Computed values

## SrRh3B2 (P6/mmm)
r2SCAN results
energy of formation: -0.6 eV/atom

## CuFe3Ti4O12 (Im-3)
r2SCAN+U results
density: 4.95 g/cm³
energy above competing phases: 156 meV/atom

## SmErCl6 (P-3, no. 147)
r2SCAN results
remark: 4f moments left out
net moment: 0.0 μB/atom

## UOCl4 (I4/m, no. 87)
r2SCAN+rVV10 results
bulk modulus: 21 GPa

## MgPa2O6 (Immm, no. 71)
r2SCAN+U results
net moment: 0.0 μB/atom

## MgClF (P4/nmm, no. 129)
r2SCAN results
net moment: 0.0 μB/atom

## cubic Laves phase LaAl2
PBE results
energy of formation: -0.5 eV/atom
measured: formation enthalpy -36 kcal/mol (298 K)

## Ti3VMo3 (Pmm2, no. 25), NSP calculation
r2SCAN+rVV10 results
density: 7.35 g/cm³
cohesive energy: 5.38 eV/atom
states at Fermi level: 1.126 per eV per atom